{"compound": "monoclinic (P21/c) Hf0.5Zr0.5O2 with Gd on 6.25% of the cation sites and compensating vacancies on 1.56% of the O sites", "system": "clamped to the polar phase's (111) plane at +3% biaxial strain, in its own lowest orientation, one quasi-random Hf15Zr15Gd2O63 cell", "method": "LDA", "remark": "not checked against measurements", "energy relative to the polar Pca21 film [meV per formula unit]": -36.5}